Simulation summary

Task: estimate the r2SCAN meta-GGA result for Ti2PtCu2AuZn2 (P-4m2).
Answer: plasma frequency 3.61 eV, rms Fermi velocity 3.39 ×10⁵ m/s, resistivity times mean free path 13.4 ×10⁻¹⁶ Ω m², lowest plasma frequency 3.59 eV, highest plasma frequency 3.62 eV and resistivity times mean free path along best axis 13.1 ×10⁻¹⁶ Ω m²